DFT results

compound, case, method, remark, Fermi contact term of the ⁶⁹Ga nucleus [MHz], principal value of A(⁶⁹Ga) with the smallest magnitude [MHz], intermediate-magnitude principal value of the ⁶⁹Ga hyperfine tensor [MHz], principal ⁶⁹Ga HFCC (largest in magnitude) [MHz]
glassy InGaZnO4, "Ga atom (neighbours O at 1.78, 1.81 and 1.90 Å; nearest metal Zn at 2.77 Å; 1.73 Å from the defect) with the most spin in its sphere at an O vacancy (charge +1; the missing O was bonded to 2 Ga and 1 Zn; nearest metals Ga at 1.7 Å, Ga at 1.8 Å, Zn at 2.0 Å, In at 3.7 Å and Zn at 3.8 Å)", HSE06 on r2SCAN geometries, not checked against measurements; a learned potential made the glass; this method's Ga and In couplings were 30 to 70% too small in two measured radicals; the isotropic part lacks core polarization; this form is never the stable one in HSE06, 1114, 1058, 1060, 1223
glassy Ga2O3, "Ga atom (neighbours O at 1.81, 1.87 and 1.89 Å; H at 1.61 Å; nearest metal Ga at 3.16 Å; 1.61 Å from the defect) at an O vacancy holding one H (charge 0; as H on metal; the missing O was bonded to 3 Ga; nearest metals Ga at 1.8 Å, Ga at 1.9 Å, Ga at 2.1 Å, Ga at 3.1 Å and Ga at 3.3 Å)", r2SCAN meta-GGA, not checked against measurements; a learned potential made the glass; this method's Ga and In couplings were 30 to 70% too small in two measured radicals; the isotropic part lacks core polarization; this form is never the stable one in HSE06, 813, 780, 780, 880
non-crystalline Ga-Zn oxide of metal composition Ga:Zn = 1:1, "Ga atom (neighbours O at 1.83, 1.85 and 1.92 Å; nearest metal Zn at 2.64 Å; 2.44 Å from the defect) with the most spin in its sphere at an O vacancy holding one H (charge 0; as H on metal; the missing O was bonded to 2 Ga and 2 Zn; nearest metals Zn at 1.9 Å, Zn at 2.0 Å, Ga at 2.4 Å, Ga at 2.4 Å and Zn at 3.1 Å)", r2SCAN meta-GGA, not checked against measurements; a learned potential made the glass; this method's Ga and In couplings were 30 to 70% too small in two measured radicals; the isotropic part lacks core polarization; this form is never the stable one in HSE06, 1877, 1813, 1817, 2003
non-crystalline Ga-Zn oxide of metal composition Ga:Zn = 5:1, "Ga atom (neighbours O at 1.86, 1.86, 1.87 and 1.95 Å; nearest metal Ga at 3.05 Å; 4.72 Å from the defect) at an O vacancy (charge +1; the missing O was bonded to 2 Ga and 1 Zn; nearest metals Ga at 1.8 Å, Ga at 2.1 Å, Zn at 2.4 Å, Ga at 2.8 Å and Ga at 3.2 Å)", HSE06 on r2SCAN geometries, not checked against measurements; a learned potential made the glass; this method's Ga and In couplings were 30 to 70% too small in two measured radicals; the isotropic part lacks core polarization; this form is never the stable one in HSE06, 187, 182, 183, 195